{"formula": "zinc monoxide (ZnO)", "case": "rhenium replacing zinc, net spin 1 μB at charge +4 and 2 μB at charge +3", "xc": "DD-r2SCAN", "remark": "an unsure charge correction; the carrier changes its orbital on the way; from an extrapolated curve; such barriers missed their lab check, and real ones can be far lower", "classical electron capture barrier at charge +4 from the configuration coordinate diagram [eV]": 0.85}
{"formula": "HfO2 in the monoclinic P21/c phase, Al substituting on 3.12% of cation sites and H on 1.56% of anion sites", "case": "stress-free, one quasi-random Hf31AlO63H cell", "xc": "HSE06 on r2SCAN+rVV10 geometries", "remark": "not checked against measurements", "calculated bandgap energy (counting any defect levels) [eV]": 5.61}
{"formula": "bare Cu(111)", "case": "N atom (bonded to 3 C and Al) of intact adsorbed AlH3(NMe3), coverage 1.14 per nm²", "xc": "r2SCAN on r2SCAN+rVV10 geometries", "remark": "at best metastable, as a reacted form is lower", "ground-state partial charge on N from Bader analysis [e]": -1.28}
{"formula": "O_i near the a-La2O3/a-SiO2 interface", "case": "4.4 Å into the amorphous La2O3 from interface 1, bonded to 2 La + 1 Si at charge +2, bonded to 2 La + 1 Si at charge -2, Fermi level at the VBM of amorphous La2O3, against O2 molecules", "xc": "r²SCAN", "remark": "one site in one model; includes a wider rearrangement of the stack; the defect moves or rebonds away from this site; not checked against measurements", "defect formation energy in charge state -1 [eV]": 1.23}
{"formula": "amorphous In-Zn oxide (In:Zn = 5:1)", "case": "O atom (neighbours Zn at 1.99 Å (which has 4 O), In at 2.09 Å (6 O), In at 2.18 Å (5 O), In at 2.41 Å (6 O); 2.6 Å from the defect) at interstitial H (charge -1; as H on metal; nearest metals In at 1.9 Å, In at 2.0 Å, In at 2.9 Å, In at 3.1 Å and In at 3.3 Å)", "xc": "HSE06 ΔSCF on r2SCAN geometries", "remark": "not checked against measurements; a learned potential made the glass; usually not the lowest form at this charge; includes a lasting rearrangement of the glass; without the cell's charged background, about 0.2 eV higher per unit of positive charge", "O 1s XPS binding energy shift vs. the mean over O atoms in the defect-free film [eV]": -0.29}
{"formula": "the gas-phase dissociative electron attachment e⁻ + RuCpH(CO) → RuCpH⁻ + CO", "xc": "CCSD(T)//ωB97X-D3(BJ)", "remark": "not checked against measurements; some of this molecule's thresholds have a large triples correction; a ground state's spin is unsure", "thermochemical onset at 0 K [eV]": 1.57}
{"formula": "bare monoclinic HfO2(001)", "case": "surface Hf atom (bonded to 5 O, and to 2 Cl of the adsorbate; 0.8 Å below the adsorbate-free surface's top heavy atom) beside intact adsorbed Si2Cl6, coverage 0.95 per nm²", "xc": "r2SCAN on r2SCAN+rVV10 geometries", "remark": "the surface is metastable, as it has a lower form; at best metastable, as a reacted form is lower", "ground-state partial charge on Hf from Bader analysis [e]": 2.58, "atoms-in-molecules (AIM) charge on Hf with the core vacancy present and its charge counted [e]": 2.69}
{"formula": "bare α-Al2O3(0001)", "case": "N atom (bonded to H, and to O and Al of the surface; donating an H bond to O) of intact adsorbed NH, coverage 0.73 per nm²", "xc": "r2SCAN ΔSCF on r2SCAN+rVV10 geometries", "remark": "less sure, as electrons probably drifted into a level that the hole pulls down", "BE(N 1s) relative to E_vac of the surface prior to adsorption (single-line experimental calibration) [eV]": 403.67}
{"formula": "pristine (111) facet of Ni", "case": "ordered monolayer of the phosphonic acid C12H24F3O3P (R-PO(OH)2 → RPO3H* + ½ H2, R = 12,12,12-trifluorododecyl), 3.85 molecules per nm², 1 per cell", "xc": "rev-vdW-DF2", "remark": "this kind of calculation missed its lab check; such tilts were far too large", "θ_tilt of the chains (vs surface normal) [°]": 51}
{"formula": "elemental silicon (Si)", "case": "interstitial cobalt atom, charge 0, spin 1/2, about D3d symmetry, nucleus: Si with 4 Si at 2.33 to 2.36 Å, 4.49 Å from the atom with the most spin, mean of 6 alike", "xc": "PBEsol on HSE06 geometries", "remark": "not HSE06's ground state; another electronic state than HSE06's; not a gapped ground state in this method; the isotropic part lacks core polarization", "²⁹Si a_iso [MHz]": 0.70, "axial component b of the ²⁹Si hyperfine tensor (A∥ = a + 2b) [MHz]": -0.65}
{"formula": "Co interstitial in a-GeS2", "case": "charge -1, Fermi level at mid-gap, mean over cells' lowest sites", "xc": "r2SCAN+rVV10 on r2SCAN geometries", "remark": "not checked against measurements; a learned potential made the glass; the guest binds to a flaw of the glass in some cells", "solution energy referenced to bulk Co [eV]": -0.15, "incorporation energy relative to an isolated Co atom [eV]": -5.05}
{"formula": "a single Re adatom on bare θ-TaN(0001), ending in Ta", "xc": "transition-state theory on rev-vdW-DF2", "remark": "the same calculation in r2SCAN+rVV10 missed its lab check on barriers", "jump rate per path along the easiest diffusion direction at 25 °C [s⁻¹]": 720000, "jump rate per path along the easiest diffusion direction at 100 °C [s⁻¹]": 1.4e+07, "jump rate per path along the easiest diffusion direction at 250 °C [s⁻¹]": 4.2e+08, "jump rate per path along the easiest diffusion direction at 400 °C [s⁻¹]": 2.8e+09}
{"formula": "Ti diffusion along the (11-21)[1-100] symmetric tilt grain boundary in hcp Ru", "xc": "RPBE", "remark": "the same calculation in r2SCAN missed its lab check", "E_seg relative to the most stable bulk Ru site (negative = bound) [eV]": -0.39}
{"formula": "gas-phase dissociative ionization e⁻ + LaCl2(OtBu) → LaCl2 + OtBu⁺ (rearranged) + 2 e⁻", "xc": "r2SCAN-D4//ωB97X-D3(BJ)", "remark": "not checked against measurements", "thermochemical onset at 0 K [eV]": 10.79}
{"formula": "alpha-quartz silicon(IV) oxide", "sg": "P3_221, no. 154", "case": "defect pair of carbon replacing silicon and an interstitial sodium atom, charge 0, spin 1/2, about C1 symmetry, nucleus: O with 1 C at 1.38 Å, 1 Si at 1.65 Å and 1 Na at 2.28 Å, 1.38 Å from the atom with the most spin", "xc": "PBEsol on HSE06 geometries", "¹⁷O A_iso [MHz]": -10.5, "¹⁷O anisotropic hfi parameter (A∥ − a)/2 [MHz]": -14.7, "¹⁷O quadrupolar coupling constant C_Q [MHz]": -8.59, "site spin magnetisation (Voronoi-cell integration) [electrons]": 0.083}
{"formula": "zirconium(IV) carbide (ZrC)", "sg": "Fm-3m, no. 225", "case": "tin diffusing by the vacancy mechanism, on Zr's site, paired with a vacancy of Zr", "xc": "optB86b-vdW on r2SCAN geometries", "remark": "not checked against measurements; a lower path may be missing; activation energies built on it missed their lab check", "activation energy for migration in three dimensions [eV]": 5.62, "energy of the highest solute–vacancy exchange transition state above the lowest-energy solute–vacancy pair [eV]": 3.76}
{"formula": "TiAlN2", "sg": "I4_1/amd, no. 141", "case": "V_N–P complex", "xc": "r2SCAN+rVV10 on rescaled r2SCAN geometries", "remark": "not checked against measurements; the small cell strains the interstitial, raising its energy", "log10 of the vacancy-to-host-atom ratio at which half of the phosphorus is trapped at 100 °C": -87.0, "log10 of the vacancy-to-host-atom ratio at which half of the phosphorus is trapped at 400 °C": -48.1, "log10 of the vacancy-to-host-atom ratio at which half of the phosphorus is trapped at 800 °C": -30.1}
{"formula": "Ga2O3 with an amorphous structure", "case": "Ga atom (bonded to 4 O; 3.71 Å from the defect) at interstitial H (charge +1; as a hydroxyl; nearest metals Ga at 2.4 Å, Ga at 2.4 Å, Ga at 2.6 Å, Ga at 2.7 Å and Ga at 3.4 Å)", "xc": "r²SCAN", "remark": "not checked against measurements; a learned potential made the glass; without the cell's charged background, about 0.2 eV higher per unit of positive charge; with the core hole its sign may differ", "Ga 1s XPS binding energy shift (initial-state approximation) referenced to the mean of all Ga sites in the defect-free film [eV]": 0.27, "initial-state Ga 1s core-level binding energy shift relative to the same atom in the defect-free structure [eV]": 0.01}
{"formula": "aluminium nitride (AlN)", "case": "defect pair of boron replacing aluminum and carbon replacing nitrogen, charge 0, C1 but nearly Cs symmetry, atom: the defect's B, with 1 C and 3 N as neighbours", "xc": "PBEsol at r2SCAN's lattice", "Einstein wavenumber ν̃_E in the stiffest direction with the remaining atoms held fixed [cm^-1]": 753}
{"formula": "amorphous In-Ga-O with In:Ga = 1:1", "case": "O atom (bonded to 3 Ga; 2.71 Å from the defect) at an O vacancy with one H 3.2 Å away (charge -1; as H on metal; the missing O was bonded to 1 In and 2 Ga; the metals nearest to the vacant site are In at 1.7 Å, Ga at 1.7 Å, Ga at 2.2 Å, Ga at 2.6 Å and Ga at 3.5 Å)", "xc": "r²SCAN", "remark": "such values missed their lab check; a learned potential made the glass; metals trap two of the electrons, and in HSE06 such forms are almost never as stable as charge +1; includes a lasting rearrangement of the glass", "NQCC C_Q for ¹⁷O [MHz]": 5.58, "quadrupolar asymmetry parameter η_Q": 0.81}
{"formula": "hafnium zirconate (HfZrO4)", "sg": "Pc, no. 7", "case": "chromium replacing hafnium, net spin 1 μB at charge +1 and 2 μB at charge 0", "xc": "HSE", "donor level (+1/0) above E_v [eV]": 1.07, "donor level (+1/0) below E_c [eV]": 4.55}
{"formula": "bare Au(111)", "case": "ordered monolayer of the alcohol C4H10O (R-OH → RO* + ½ H2, R = butyl)", "xc": "BEEF-vdW on rev-vdW-DF2 geometries", "remark": "this kind of calculation missed its lab check; without the herringbone reconstruction", "grafting density giving the lowest per-molecule energy (of 3.92, 4.58 and 5.49) [molecules/nm²]": 4.58}
{"formula": "polar orthorhombic (Pca21) ZrO2 with Sc on 12.5% of the cation sites and compensating vacancies on 3.12% of the O sites", "case": "(001) film at +2% biaxial strain, one quasi-random Zr28Sc4O62 cell, single domain, axis 1 the long one and 3 along the polarization as counted from fluorite", "xc": "r2SCAN+rVV10", "remark": "not checked against measurements; the polar phase is strongly distorted", "C11 [GPa]": 242, "C22 [GPa]": 343, "C33 [GPa]": 357, "C23 [GPa]": 107, "C13 [GPa]": 77, "C12 [GPa]": 69}
{"formula": "vapor-phase conversion of MoO2Cl2 and Ga(CH3)3 into MoO2(CH3)Cl and Ga(CH3)2Cl by exchange of ligands", "xc": "PW6B95-D3(BJ)//ωB97X-D3(BJ)", "remark": "not checked against measurements", "Δ_rH(298 K) [kJ/mol]": -31.0}
{"formula": "a-InGaZnO (In:Ga:Zn = 1:2:1)", "case": "In atom (bonded to 6 O at 2.07 to 2.38 Å), defect-free, quenched sample 5", "xc": "LAK on r2SCAN geometries", "remark": "such values missed their lab check, which had only other elements; a learned potential made the glass", "indium-115 quadrupolar coupling C_Q [MHz]": 254}
{"formula": "alpha-quartz germanium oxide", "sg": "P3_121, no. 152", "case": "interstitial hydrogen atom, charge +1, C1 symmetry, local vibrational mode: the 3rd highest of 3, a bend or wag of H across its bond to O, in a phonon gap", "xc": "r²SCAN", "remark": "its lab check passed, but had no case like this", "ν_harm [cm^-1]": 691, "harmonic LVM frequency with one ¹⁶O located 0.99 Å from the defect H replaced by ¹⁸O [cm^-1]": 688}
{"formula": "Si-rich a-SiN:H with 13 at.% H (Si52N56H16 model)", "case": "one Ar atom", "xc": "transition-state theory on r2SCAN on r2SCAN+rVV10 geometries", "remark": "not checked against measurements; the glass is a bond-switching model; uncertain by an order of magnitude or more; a real film may be far more permeable", "log10 permeability in mol/(m s Pa) at 25 °C (dilute-gas limit, median of 5 cells)": -110.6, "log10 permeability in mol/(m s Pa) at 200 °C (dilute-gas limit, median of 5 cells)": -75.0, "log10 permeability in mol/(m s Pa) at 400 °C (dilute-gas limit, median of 5 cells)": -57.0}
{"formula": "InAlP2 (P-4m2) with Zn on 6.25% of the In sites (6.8×10²⁰ cm⁻³)", "case": "ordered alloy, periodic array of neutral dopants, at the undoped r2SCAN lattice, no spin-orbit coupling", "xc": "TASK on r2SCAN geometries", "remark": "not checked against measurements", "scattering potential of the dopant for valence band holes (product of cell volume and r.m.s. matrix element, wave vector change 0.55 Å⁻¹, 0.19 eV from the band edge) [eV Å³]": 46}
{"formula": "Si at the Σ3 (111)[1-10] symmetric tilt grain boundary in bcc W", "case": "1.44 solute atoms per nm²", "xc": "RPBE", "remark": "the same calculation in r2SCAN missed its lab check", "segregation energy at the most favorable segregation site, referenced to the lowest-energy bulk W site (negative means segregation is favorable) [eV]": -1.44}
{"formula": "CpIr(COD)/O2/CH3OH thermal ALD process for Ir on Ir(111)", "case": "doses: 10 Pa for 2 s then 100 Pa for 10 s then 100 Pa for 10 s, with 5 s purges, cod: 1,5-cyclooctadiene", "xc": "a mean-field microkinetic model on RPBE//rev-vdW-DF2 (worse than guessing on published processes)", "remark": "this model missed its lab check; the model has no sink for the precursor's carbon, so any that stays limits growth; etching; that may be false, as this functional puts deposition too far uphill; etching may be this functional's error", "net per-cycle Ir growth at 100 °C [atoms/nm²]": -40, "net per-cycle Ir growth at 200 °C [atoms/nm²]": -1300, "net per-cycle Ir growth at 300 °C [atoms/nm²]": -12000, "net per-cycle Ir growth at 400 °C [atoms/nm²]": -49000}
{"formula": "the reaction SiCl2CH3* → CH3* + SiCl2* on Sc/Si-terminated ScSi(010) (axes c < a < b)", "xc": "rev-vdW-DF2", "remark": "not checked against measurements", "surface reaction energy ΔE, each adsorbate in its own cell [eV]": 0.15}
{"formula": "a-InGaZnO4 obtained at a quenching rate of 3 K ps⁻¹", "case": "O atom (bonded to 2 Ga and 2 Zn; 3.27 Å from the defect) at an O vacancy with one H 2.1 Å away (charge -1; as H on metal; the missing O was bonded to 2 In, 1 Ga and 1 Zn; the metals nearest to the vacant site are In at 1.3 Å, In at 2.1 Å, Ga at 2.3 Å, Zn at 2.7 Å and Ga at 3.4 Å)", "xc": "r²SCAN", "remark": "not checked against measurements; a learned potential made the glass; metals trap two of the electrons, and in HSE06 such forms are almost never as stable as charge +1; without the cell's charged background, about 0.2 eV higher per unit of positive charge; with the core hole its sign may differ", "O 1s XPS binding energy shift (initial-state approximation) referenced to the mean of all O sites in the defect-free film [eV]": 1.10, "initial-state O 1s core-level binding energy shift relative to the same atom in the defect-free structure [eV]": 0.49}